Calculated properties

Within GLLB-SC, ZrSi5N8 in #82 (remark: doubtful) is found to have a direction-averaged hole mass m_h (harmonic mean) of 1.842 mₑ.

Ca2SiCO6 in #155 was studied in PBE (remark: doubtful), where its direction-averaged hole mass m_h (harmonic mean) equals 4.629 mₑ.

Li4BaSe2I2 in #123 was studied in LAK, where its direction-averaged hole mass m_h (harmonic mean) equals 0.862 mₑ.

TiSiO4 in #5 (+2% equibiaxial strain in (010)) was studied in PBEsol (remark: doubtful), where its direction-averaged hole mass m_h (harmonic mean) equals 1.981 mₑ.

Au3AsS3 in R3m was studied in PBE, where its direction-averaged hole mass m_h (harmonic mean) equals 1.345 mₑ.

HfZr2TiO8 in #121 ([110] axis strained uniaxially by +0.5%) was studied in r2SCAN, where its direction-averaged hole mass m_h (harmonic mean) equals 1.683 mₑ, its E_strained − E_unstrained equals -0.034 meV/atom and its uniaxial stress (+ tensile, − compressive) equals -0.214 GPa.

Within PBEsol, cristobalite-type BPO4 in #82 (remark: doubtful) is found to have a direction-averaged hole mass m_h (harmonic mean) of 3.722 mₑ.

Within PBE, In2Al5As5Sb2 in #160 (-1% equibiaxial strain in (0001)) is found to have a direction-averaged hole mass m_h (harmonic mean) of 0.135 mₑ, an E_strained − E_unstrained of 2.093 meV/atom and an average in-plane normal stress (+ tensile, − compressive) of -1.249 GPa.